Calculated properties

We ran RPBE on a single Co adatom on Co(0001) at an O coverage of 0.25 ML (remark: the same calculation in r2SCAN+rVV10 missed its lab check on metal adatoms; the added element's arrangement is assumed) and found that its energy of adsorption from the free atom (negative for stable adsorption) is -3.230 eV.

We ran PBEsol on HSE06 geometries on Be on Ga's site next to C on O's site in beta-Ga2O3 (C2/m) (charge 0, spin 1/2, on the Ga site with 4 O at a mean 1.84 Å and the O site with 3 Ga at a mean 1.87 Å, about C1 symmetry, nucleus: O with 1 C at 1.47 Å and 3 Ga at 1.99 to 2.23 Å, 1.47 Å from the atom with the most spin) (remark: this charge is never the stable one) and found that its isotropic hyperfine interaction with the oxygen-17 nucleus is -4.12 MHz, its uniaxial hyperfine constant b of the oxygen-17 nucleus (A∥ = a + 2b) is -9.02 MHz, its CQ(¹⁷O) is -6.16 MHz and its local spin population from Voronoi analysis is 0.053 electrons.

We ran ωB97M-V/C-PCM//B3LYP-D4 on the aqueous oxidation of the Si-H bond of Si(OSiH3)(SiH3)2-H (a cluster model of silicon's native oxide) by peracetic acid with HF (microsolvated by 3 additional waters, 1 M etchant with its components preassociated, oxidation via a stepwise route) (remark: this method missed its lab check) and found that its G_rel of the reactant complex (RC) at 25 °C, with the infinitely separated reactants set to zero is 30.4 kJ mol⁻¹, its ΔG(separated reactants → TS1) for Si-O formation with 3 H transfers at 25 °C is 89.7 kJ mol⁻¹, its ΔG(INT) vs. separated reactants (adduct, 25 °C) is 82.8 kJ mol⁻¹, its G(TS2) − G(separated reactants), H–O forming, Si–H breaking, O–O breaking, 3 H transfers, 25 °C is 120.3 kJ mol⁻¹ and its G(product complex) − G(separated reactants) at 25 °C is -417.9 kJ mol⁻¹.

When a dangling bond on an As atom bonded to two Ga atoms and one In atom close to the In0.5Ga0.5As(110)/Al2O3 interface (1.1 Å into the In0.5Ga0.5As from interface 2, the lower (110) face of In0.5Ga0.5As against Al2O3, total charge 0, reaction: As-H → bare As + H in a nearby bond) is calculated with RPBE (remark: one path at one site in one model; the products have a lower arrangement; not checked against measurements), the activation energy for the reverse reaction, Ea,r is 0.28 eV and the reaction energy is 0.48 eV.

When the Cd_Si defect in 4H-silicon carbide (4H structure, defect on Si_h with net charge +1 and 3 unpaired electrons) is calculated with PBEsol (remark: its small supercell probably lowers the symmetry; from a small supercell, whose images affect the defect strongly; sensitive to a small gap between the defect's levels), the force constant k of the Cd–C stretch (3 nearest C atoms) is 7.1 eV/Å² and the k_stretch(Cd–C) for the 4th nearest C is 6.6 eV/Å².

When an O atom (bonded to 3 Ga at 1.85 to 1.90 Å) in amorphous In-Ga oxide (In:Ga = 1:5) (defect-free, quenched sample 5) is calculated with LAK on r2SCAN geometries (remark: such values missed their lab check; a learned potential made the glass), the ¹⁷O NMR quadrupolar coupling parameter C_Q is 3.73 MHz.

When an O atom (neighbours Zn at 1.89 Å (which has 4 O), Zn at 1.91 Å (4 O), Zn at 2.01 Å (4 O), Zn at 2.03 Å (4 O)) in amorphous Ga-Zn-O with Ga:Zn = 1:1 (quenched, defect-free, sample ID 3, 1 eV broadening applied, energy calibrant: measured ZnO peak) is calculated with r2SCAN with a full core hole (remark: not checked against measurements; a learned potential made the glass), the maximum cross-section σ_max of the 1st of 2 O K-edge absorption peaks is 0.76 Mb and the O K-edge XANES peak height (absolute cross section, 2nd of 2 peaks) is 1.12 Mb.

When the reaction O-VCl3* + H2O → O-VCl2(OH)* + HCl (co-reactant's ligand exchange; following O-H* + VCl4 → O-VCl3* + HCl; the grafted V is bonded to one O and one OH of the surface) on SiO2(101) surface (α-cristobalite) bearing 4.9 OH/nm² as single silanols (in-plane supercell area 1.63 nm²) is calculated with transition-state theory on HSE06-D3(BJ)//r2SCAN+rVV10 with a ωB97M-V cluster correction (remark: r2SCAN+rVV10 missed its lab check on barriers; the products lie above the transition state), the log10 of the reaction rate per free site in s⁻¹ from the gas at 1 Torr and 200 °C is 3.8, the log10 of the reaction rate per free site in s⁻¹ from the gas at 1 Torr and 300 °C is 3.4, the log10 of the reaction rate per free site in s⁻¹ from the gas at 1 Torr and 400 °C is 3.2, the common logarithm of the rate constant in s⁻¹ for the adsorbed reactant to cross the barrier at 100 °C is 2.4, the common logarithm of the rate constant in s⁻¹ for the adsorbed reactant to cross the barrier at 200 °C is 4.5 and the common logarithm of the rate constant in s⁻¹ for the adsorbed reactant to cross the barrier at 300 °C is 5.8.